amorphous In-Ga-Zn oxide (In:Ga:Zn = 2:1:1), Zn atom (bonded to 4 O at 1.95 to 2.08 Å), defect-free, quenched sample 6
functional: LAK on r2SCAN geometries
remark: such values missed their lab check; a learned potential made the glass
quadrupole coupling C_Q of ⁶⁷Zn: 50.1 MHz

the third transition state in the aqueous cleavage of the Si-Si bond of Si(SiH3)F2-SiH3 (a cluster model of silicon) by water (helped by F⁻), 3 further explicit waters, etchant at 1 mol/L, associative path; at this point: H transfer
functional: ωB97M-V/SMD//B3LYP-D4
intrinsic atomic orbital charge on the central Si: 1.63 e
intrinsic atomic orbital charge on the leaving Si: -0.12 e

an adlayer of Cp on W(110), 1.14 nm² cell
functional: optB88-vdW//rev-vdW-DF2
remark: not checked against measurements; lies above a mixture of thinner and denser layers in rev-vdW-DF2
mean formation energy per adsorbate (2.6 per nm², against CH4(g) and H2(g)): 3.75 eV

electron-attachment-induced cleavage of vapor-phase IrH(CO)₂ into neutral Ir(CO)₂ and the atomic hydrogen anion
functional: r2SCAN-D4//ωB97X-D3(BJ)
remark: not checked against measurements; includes a large, rough spin-orbit shift
thermochemical threshold energy at 0 K: 2.23 eV

cleavage of the Co(SiCl₃)(CO)–CO bond in gas-phase Co(SiCl₃)(CO)₂
functional: PBE0-D3(BJ)//ωB97X-D3(BJ)
remark: not checked against measurements; a ground state's spin is unsure
bond dissociation energy at 0 K: 0.98 eV

hexagonal Ti (P6₃/mmc, No. 194), interstitial sulfur at the prism-plane ⟨a⟩-type edge dislocation, slip vector 1/3⟨11-20⟩, slip plane (11̄00), dislocation line parallel to [0001], linear defect density 1 per 9.2 Å
functional: RPBE on PBEsol geometries
remark: the same calculation in r2SCAN missed its lab check in other metals
binding energy to the dislocation (positive if they attract): 0.65 eV

SiH2(NMe2)2 adsorbed on amorphous SiO2 with 4.1 OH per nm², non-dissociative adsorption, θ = 0.69 nm⁻²
functional: r2SCAN+rVV10
remark: one small patch, and a learned potential made the glass; the surface is metastable, as it has a lower form
net Bader charge on the adsorbate: 0.13 e
vacuum level shift on adsorption: -0.22 eV

Ta(N(CH3)2)4 adsorbed on Si-terminated TaSi2(10-12)
functional: rev-vdW-DF2
net Bader charge on the adsorbate: -0.46 e
work function change on adsorption (one adsorbate per 2.04 nm²): -1.37 eV
highest harmonic wavenumber of the adsorbate: 3061 cm-1

AlMe2Cl adsorbed on fluorinated β-Ga2O3(010), with 2.9 terminal F and 8.7 bridging F per nm², non-dissociative adsorption, θ = 0.73 nm⁻²
functional: rev-vdW-DF2//r2SCAN+rVV10
remark: not checked against measurements; the surface is metastable, as it has a lower form; at best metastable, as a reacted form is lower in r2SCAN+rVV10
adsorption energy (against half a free [AlMe2Cl]2 molecule): -1.39 eV

substrate-free HfO₂ film 8 cation layers thick, cut parallel to the (112) plane of the tetragonal P42/nmc crystal, indices w.r.t. 3.6×3.6×5.2 Å cell, O swapped for 2 F on both sides, 1× per side per 36 Å²
functional: r2SCAN+rVV10
remark: not checked against measurements; it may have no barrier to the lower form; only metastable
change from the bulk in the spacing between cation layers 1 and 2 (counted from the surface, mean of both faces): -10.2 %
change from the bulk in the spacing between cation layers 2 and 3 (counted from the surface, mean of both faces): 6.5 %
change from the bulk in the spacing between cation layers 3 and 4 (counted from the surface, mean of both faces): -1.4 %
change from the bulk in the spacing between cation layers 4 and 5 (counted from the surface, mean of both faces): 3.2 %

acid dissociation [Ce(H₃SiO₄)(H₂O)₇]²⁺ ⇌ [Ce(H₃SiO₄)(OH)(H₂O)₆]⁺ + H⁺ in water, ligand, in any protonation state: silicate
functional: r2SCAN-D4/SMD//B3LYP-D4 with 12 explicit outer waters
remark: the same calculation in ωB97M-V/SMD missed its lab check; the method's mean absolute error on like measurements is 2.6 log units; Ce's f orbital was held fixed, which can move it by several kJ/mol
pKa at 25 °C: 8.4

GeH₂(OH)-GeH₃ + F⁻ reaction in water (Ge-Ge cleavage, Ge cluster model), 3 additional explicit water molecules, 1 M etchant, associative mechanism
functional: LC-ωPBE-D3(BJ)/SMD//B3LYP-D4
remark: this method missed its lab check; ωB97M-V's barriers for Ge and SiGe are far above those from measured etch rates
Gibbs energy barrier at 25 °C (largest rise from the reactants or any minimum reached first): 141.2 kJ/mol
log10 of the Eyring rate per bond in s⁻¹ (25 °C, 1 mol/L of etchant): -11.9

Ti(CH3CH(CH3)OH)N adsorbed on N/Ti-terminated TiN(100)
functional: r2SCAN+rVV10//rev-vdW-DF2
remark: the same calculation in rev-vdW-DF2 missed its lab check
formation energy (against Ti(s), CH4(g), H2O(g), NH3(g) and H2(g)): 2.07 eV

SiH₃I* → SiH₃* + I* on Si/Ti-terminated Ti₅Si₃(0001)
functional: rev-vdW-DF2
remark: the program warned about an electronic state; it probably has a faster way to split
Si-I distance in the transition state (breaking bond): 4.35 Å
magnitude of the transition state's imaginary frequency (rigid slab): 42 cm-1
zero-point correction to the forward barrier: 0.00 eV

the reactant complex of the gas-phase abstraction Rh(MeCp)(chd) + H → Rh(cyclo[C(CH2)CHCHCHCH])(chd) + H2, doublet; chd: 1,3-cyclohexadiene
functional: r2SCAN-D4//ωB97X-D3(BJ)
remark: not checked against measurements
enthalpy at 298 K relative to the separated reactants: -118.9 kJ/mol

[Cu(SO₃)(H₂O)₃] (solvent: water), square pyramidal, doublet, ligand bound by 2 O; ligand, in any protonation state: sulfite
functional: ωB97M-V/SMD//B3LYP-D4 with no outer waters
lowest Wiberg bond order from Cu to the ligand's O: 0.29
highest Wiberg bond order from Cu to the ligand's O: 0.30
lowest Wiberg bond order from Cu to water: 0.06
highest Wiberg bond order from Cu to water: 0.14

Co at the Σ13 (314̄0)[0001] STGB in hcp Ru, X_Ru substitutional at the GB, distance to GB plane 3.2 Å, one X atom per 0.83 nm²
functional: r²SCAN
remark: this method missed its lab check
segregation energy from a substitutional site in bulk Ru (negative if bound): -0.18 eV

O vacancy in the vicinity of the a-In₂O₃/a-HfO₂ interface, a-HfO₂ side, 1.7 Å from interface 2, local coordination 3 Hf + 1 In
functional: HSE
remark: one site in one model; shallow levels aren't counted; a nearby site is lower; a lower state of another sort isn't counted; a lower structure may be missing
stable charge across the gap of amorphous In2O3: 2 e

polar orthorhombic ZrO₂, Ce substitutional on Zr (Ce_{Zr})
functional: HSE
remark: less sure for a partly filled d or f shell; the host's gap may be too narrow; not checked against measurements
transition level above valence band (0/-1): 3.40 eV
transition level below conduction band (0/-1): 2.12 eV

reaction ScCp2* + AlH3Cl* → ScHCp2* + AlH2Cl* on Al/Sc-terminated Al3Sc(111)
functional: harmonic transition-state theory on optB88-vdW//rev-vdW-DF2
remark: the same calculation in rev-vdW-DF2 missed its lab check on barriers; only an estimate, as no saddle converged
log10 of the forward rate constant in s⁻¹ (200 °C, per site at unit coverages): 11.1
log10 of the forward rate constant in s⁻¹ (300 °C, per site at unit coverages): 11.2
log10 of the forward rate constant in s⁻¹ (400 °C, per site at unit coverages): 11.4
log10 of the backward rate constant in s⁻¹ (300 °C, per site at unit coverages): 8.4

reaction HfF₂(g) + e⁻ → HfF⁻(g) + F(g)
functional: B2GP-PLYP-D3(BJ)//ωB97X-D3(BJ)
remark: not checked against measurements; the spin-orbit correction may lower a closed shell slightly too much
thermochemical threshold energy at 0 K: 6.71 eV

the gas-phase dissociative ionization e⁻ + MoCpH(CO)3 → MoCpH(CO)2 + CO⁺ + 2 e⁻
functional: r2SCAN-D4//ωB97X-D3(BJ)
remark: not checked against measurements; a ground state's spin is unsure
thermochemical threshold energy at 0 K: 16.24 eV

the reaction NH2N* → NHN* + H* on Mo/N-terminated β-Mo2N(001)
functional: r2SCAN+rVV10//rev-vdW-DF2
remark: the same calculation in rev-vdW-DF2 missed its lab check
activation barrier from the adsorbed reactant: 0.80 eV

corundum (Al₂O₃), C substitutional on Al (C_{Al})
functional: r²SCAN
remark: this charge state isn't settled
distance from the C atom to its nearest neighbour, O (charge -1): 1.28 Å
displacement of the C atom from the lattice site (charge -1): 0.46 Å
distance from the C atom to its nearest neighbour, O (charge -2): 1.20 Å
displacement of the C atom from the lattice site (charge -2): 1.71 Å
distance from the C atom to its nearest neighbour, O (charge -4): 1.37 Å
displacement of the C atom from the lattice site (charge -4): 1.71 Å